DFT results

| compound | symmetry | case | method | remark | specific surface energy [J m⁻²] |
|---|---|---|---|---|---|
| ordered Sr₀.₅Ca₀.₅H₂(010) | Pmc2₁ | film thickness 6.9 Å | DFT-LDA | doubtful: it includes the strain energy of another functional's geometry | 0.78 |